[PBE0-D3(BJ)//ωB97X-D3(BJ)] the gas-phase dissociative ionization e⁻ + SiMe2Et → SiMe2⁺ + C2H5 + 2 e⁻ (remark: not checked against measurements): reaction threshold energy from thermochemistry at 0 K = 10.19 eV
[r2SCAN-D4//ωB97X-D3(BJ)] the gas-phase dissociative electron attachment e⁻ + CH2C≡CH → CHCCH + H⁻, parent molecule: propargyl radical (remark: not checked against measurements): reaction threshold energy from thermochemistry at 0 K = 3.21 eV
[r2SCAN-D4//ωB97X-D3(BJ)] electron-impact ion-pair formation from gas-phase SiHI2 giving SiI2⁺ and H⁻ (remark: not checked against measurements): reaction threshold energy from thermochemistry at 0 K = 10.06 eV
[B2GP-PLYP-D3(BJ)//ωB97X-D3(BJ)] dissociative electron ionisation of isolated Ga(PH3) (products: Ga, PH3⁺, 2 e⁻) (remark: not checked against measurements): reaction threshold energy from thermochemistry at 0 K = 9.94 eV
[PBE0-D3(BJ)//ωB97X-D3(BJ)] the gas-phase dissociative ionization e⁻ + SeHI → SeH + I⁺ + 2 e⁻ (remark: not checked against measurements): reaction threshold energy from thermochemistry at 0 K = 12.15 eV
[PBE0-D3(BJ)//ωB97X-D3(BJ)] the gas-phase dissociative ionization e⁻ + SeMe(SMe) → Se(SMe) + CH3⁺ + 2 e⁻ (remark: not checked against measurements): reaction threshold energy from thermochemistry at 0 K = 12.23 eV
[ωB97M-V//ωB97X-D3(BJ)] reaction Cd(OH)2(g) + e⁻ → Cd(OH)⁺(g) + OH(g) + 2e⁻ (remark: not checked against measurements): reaction threshold energy from thermochemistry at 0 K = 11.79 eV
[r2SCAN-D4//ωB97X-D3(BJ)] gas-phase dissociative ionization e⁻ + imidazole → C3H3N2⁺ (SMILES C1=CN=C[N]1) + H + 2 e⁻: reaction threshold energy from thermochemistry at 0 K = 13.84 eV